Computed values

Calculations on Sc4Ni4GaSi3 (space group P2/m) with HSE yield a density of states within about 0.4 eV of the Fermi energy of 0.501 states/eV per atom and a mixing enthalpy with respect to Imma ScNiGa and Imma ScNiSi of 4.658 meV atom⁻¹. With PET-MAD-S 1.6 (machine-learned potential), we obtain for a neutral copper vacancy in CsCu4S3 (space group P4/mmm) (relative to the pure elements, supercell of 32 atoms) an E_f of 0.46 eV.